Computed values

HSE06 run on LaCu3Rh4O12 (space group Im-3) finished: electronic permittivity = 9.53, refractive index = 3.09, birefringence = 0.000, reflectance below the gap = 0.261, electronic polarisability = 36.5 Å³ per formula unit
r²SCAN and HSE06 run on monoclinic InRuO4 (space group P2_1/c) finished: electronic permittivity = 7.61, ionic permittivity = 20.2, refractive index = 2.76, birefringence = 0.341, reflectance below the gap = 0.219, electronic polarisability = 11.5 Å³ per formula unit